{"compound": "InAu2RhBa8", "space_group": "P2/m", "method": "r²SCAN", "5s orbital population per In atom (occupied states)": 1.8, "normalized first moment of the occupied In 5s projected density of states about E_F [eV]": -5.07, "5p orbital population per In atom (occupied states)": 3.2, "normalized first moment of the occupied In 5p projected density of states about E_F [eV]": -0.83}
{"compound": "Au2BaTe2S6", "space_group": "P-1", "method": "r2SCAN+rVV10", "5p orbital population per Te atom (occupied states)": 3.1, "3p orbital population per S atom (occupied states)": 4.7, "VBM-referenced center of mass of the occupied S 3p partial DOS [eV]": -2.34}